Computed values

Compound, System, Method, Remark, "Saddle-point energy relative to the initial site, ZPE not included [eV]"
outward diffusion of F at the Si-terminated C54-TiSi2(111) surface, "axes a < b < c, the most weakly bound atom of an adsorbed layer of 4.4 F atoms/nm² (3 per cell), with the others left on the surface, from its most stable site up to 2.15 Å deep to that on the surface", RPBE on rescaled rev-vdW-DF2 geometries, "not checked against measurements; the clean surface is partly reconstructed; a lower route may have been missed; the saddle leads to a state with another adatom moved; not the effective barrier, as the route passes a lower minimum that would trap the atom", 0.01